DFT-r2SCAN gives CaPdZnSi₂(103) (I4̄m2, No. 119) a surface energy of 1.18 J m⁻².
DFT-r2SCAN predicts that the (11-20) surface of NaBa2SrCdAsS3 (R3m) has a surface energy of 0.68 J m⁻².
DFT-r2SCAN predicts that Zr₃C(101̄4) (R3̄m, No. 166) has a surface energy of 1.70 J m⁻².
DFT-r2SCAN predicts that the (100) surface of A15 Zr3Sn (Pm-3n) has a surface energy of 1.56 J m⁻².
r2SCAN+rVV10 gives La₃SnO(110) (Pm3̄m, No. 221) a surface energy of 1.13 J m⁻².
r2SCAN+U+rVV10 predicts that the (20-1) surface of VO2F (C2/c) has a surface energy of 0.39 J m⁻².
r2SCAN+rVV10 predicts that luzonite-type In₀.₇₅Ga₀.₂₅As(331) (P4̄3m, No. 215) (remark: may be polar) has a surface energy of 0.87 J m⁻².
r2SCAN+rVV10 gives Li₂TlMgSbSe₄(102̄) (Cm, No. 8) a surface energy of 0.40 J m⁻².
r2SCAN+rVV10 gives GeS₂(010) (Ibam, No. 72) a surface energy of 0.13 J m⁻².
DFT-PBEsol gives Zr₃Ta₂Ga₃C(112̄0) (P6₃/mcm, No. 193) a surface energy of 2.20 J m⁻².
DFT-r2SCAN predicts that Ti₂MnFe(311) (Fm3̄m, No. 225) has a surface energy of 2.12 J m⁻².
DFT-r2SCAN predicts that the (001) surface of CuAgAl (P2/m) has a surface energy of 0.95 J m⁻².
DFT-r2SCAN predicts that AgZn₂(AsO₄)₂(001) (P1̄, No. 2) has a surface energy of 0.37 J m⁻².
r2SCAN+rVV10 predicts that the (10-11) surface of GdHg8Zn7PSe8S7 (R3m) (remark: perhaps lowered by a distortion) has a surface energy of 0.46 J m⁻².
DFT-r2SCAN gives NbP(112) (I4₁md, No. 109) a surface energy of 2.21 J m⁻².
r2SCAN+rVV10 gives the (101) surface of Sr4Bi2O (I4mm) a surface energy of 0.78 J m⁻².
DFT-r2SCAN predicts that B₂AsP(110) (Cmmm, No. 65) has a surface energy of 1.02 J m⁻².
DFT-r2SCAN predicts that the (101) surface of Zr3Si (P42/n) has a surface energy of 1.85 J m⁻².
DFT-r2SCAN predicts that Ni₁₂Ir₄Ge₁₀BAs₅(011̄) (P1, No. 1) (no spin) has a surface energy of 1.16 J m⁻².
DFT-r2SCAN gives Cs₂SiF₆(551) (Fm3̄m, No. 225) a surface energy of 0.18 J m⁻².
r2SCAN+D4 predicts that the (101) surface of Ra2P (I4/mmm) has a surface energy of 0.20 J m⁻².
DFT-r2SCAN predicts that Sr₃HfTiGeO₉(011̄2) (P3m1, No. 156) has a surface energy of 1.24 J m⁻².
DFT (LDA) predicts that ordered NiGe₀.₅Si₀.₅(001) (Pmn2₁, No. 31) (no spin) has a surface energy of 1.92 J m⁻².
DFT-r2SCAN gives the (013) surface of Ti2W3N5 (Amm2) a surface energy of 2.83 J m⁻².